Simulation summary

Compound & System & Theory & Remark & Bader charge of the reacting Si atom at the transition state [e] & Bader charge of the reacting H atom at the transition state [e] \\
\hline
a-SiO$_2$ with a surface OH coverage of 4.1 per nm² & reaction HCOOH → O2CH* + H* (by O-H scission, opening one of the surface's Si-O bonds), lateral cell area: 1.45 nm² & r2SCAN+rVV10 & one patch of a glass that a learned potential made; the slab has a lower form & 3.33 & 0.65 \\